First-principles data

MgTaRu2 [#123] by SevenNet-0 (machine-learned potential) (remark: without LO-TO splitting) → highest-frequency Γ mode without LO–TO splitting 264 cm^-1
CrNi6Al [#123] by MACE-MPA-0 (machine-learned potential) (remark: without LO-TO splitting) → highest-frequency Γ mode without LO–TO splitting 285 cm^-1
Hg2Zn4SeTe5 [P3m1] by Stillinger-Weber (force field) (remark: without LO-TO splitting) → highest-frequency Γ mode without LO–TO splitting 295 cm^-1
PbH3BrClF [#62], under 4 GPa by r²SCAN+D3(BJ) (remark: without LO-TO splitting) → highest-frequency Γ mode without LO–TO splitting 1978 cm^-1